{"compound": "zincite (OZn)", "system": "Pt substituting for Zn, spin-1/2 defect with net charge -1, Pt in an off-center position", "method": "r²SCAN", "distance from Pt to O (the 2 nearest O among the neighbors of Pt and of its starting site) [Å]": 2.05, "stretching force constant between Pt and O (the 2 nearest O among the neighbors of Pt and of its starting site) [eV/Å²]": 10.9, "distance from Pt to O (the 3rd nearest O among the neighbors of Pt and of its starting site) [Å]": 2.36, "stretching force constant between Pt and O (the 3rd nearest O among the neighbors of Pt and of its starting site) [eV/Å²]": 1.8, "distance from Pt to O (the 4th nearest O among the neighbors of Pt and of its starting site) [Å]": 2.83, "stretching force constant between Pt and O (the 4th nearest O among the neighbors of Pt and of its starting site) [eV/Å²]": 0.7}